Task: estimate the r²SCAN result for an In atom (bonded to 5 O at 2.05 to 2.27 Å) in a-InGaZnO<sub>4</sub> model prepared by cooling at 3 K/ps (non-defective cell, melt-quench realization 8) (remark: such values missed their lab check, which had only other elements; a learned potential made the glass).
Answer: indium-115 quadrupolar coupling C_Q 384 MHz and electric-field-gradient (EFG) asymmetry η 0.26